crystal, symmetry, system, method, WF [eV]
(11-20)-oriented CuGa2SiN4 surface, P-6m2, t_film = 4.8 Å, PBEsol, 5.26
TaNbC2 (tantalum niobium carbide), P-3m1, "(10-10) facet, t_film = 16.2 Å", PBEsol, 4.67